DFT results

Formula	Space group	Case	expt.	Functional	Remark	Result
molybdenum niobium nitride (MoNb7N8)	P2/m	-	-	rSCAN	-	density of states within about 0.4 eV of the Fermi energy 0.472 states/eV per atom
TaNbN2	Amm2	-1% uniaxial strain along [100]	-	PBE	-	density of states within about 0.4 eV of the Fermi energy 0.191 states/eV per atom; strain energy 2.043 meV/atom; applied uniaxial stress (σ > 0 for tension) -5.635 GPa
ThB12 (thorium dodecaboride)	Fm-3m	-	-	AM05	-	density of states within about 0.4 eV of the Fermi energy 0.127 states/eV per atom
hafnium niobium sulfide (HfNb3S8)	I-42m	-	-	PBE	doubtful	density of states within about 0.4 eV of the Fermi energy 0.749 states/eV per atom
W3Mo	P-1	-	-	PBEsol	-	density of states within about 0.4 eV of the Fermi energy 0.522 states/eV per atom; energy relative to the P2/m ordering -1.148 meV/atom
iridium cobalt silicide (Ir3Co5Si8)	Cm	-	-	PBEsol	-	density of states within about 0.4 eV of the Fermi energy 0.445 states/eV per atom; spin polarisation in the vicinity of the Fermi level -3.64 %; max. atomic spin moment ms 0.468 μB
Sc2Bi2AsCl	P3m1	-	-	LDA	-	density of states within about 0.4 eV of the Fermi energy 0.762 states/eV per atom
L10 PtMn	-	-	ordered moment = 4.3 μB (for Mn, atomically ordered)	revPBE	-	density of states within about 0.4 eV of the Fermi energy 0.544 states/eV per atom; max. atomic spin moment ms 3.509 μB
intermetallic Li2AgBi	Pm-3m	-	-	vdW-DF-C09	doubtful	density of states within about 0.4 eV of the Fermi energy 0.328 states/eV per atom
copper sulfide (Cu3S4)	Fd-3m	lattice fixed to that of Co3S4	-	LDA	-	density of states within about 0.4 eV of the Fermi energy 0.678 states/eV per atom
zirconium niobium tin telluride (Zr2NbSnTe8)	P2/m	-	-	WC	-	density of states within about 0.4 eV of the Fermi energy 0.443 states/eV per atom
Sn2Si2CGe3	Cmm2	-	-	PBEsol	-	density of states within about 0.4 eV of the Fermi energy 0.059 states/eV per atom
vanadium cobalt nickel silicide (VCo2NiSi2)	Pmc2_1	-	-	PBEsol	-	density of states within about 0.4 eV of the Fermi energy 0.960 states/eV per atom; spin polarisation in the vicinity of the Fermi level 14.41 %; max. atomic spin moment ms 0.741 μB
PbSi2Ge3	C222	+3% biaxial strain in the (010) plane, other dimensions held	-	PBEsol	-	density of states within about 0.4 eV of the Fermi energy 0.103 states/eV per atom
T2-Mo5B2Si	-	-	-	WC	-	density of states within about 0.4 eV of the Fermi energy 0.616 states/eV per atom
WCr3O8	Pm	-0.5% biaxial strain in the (001) plane	-	PBE	-	density of states within about 0.4 eV of the Fermi energy 0.327 states/eV per atom; spin polarisation in the vicinity of the Fermi level 77.37 %; max. atomic spin moment ms 2.124 μB; strain energy 0.333 meV/atom; half-trace of the in-plane stress tensor (compression negative) -1.027 GPa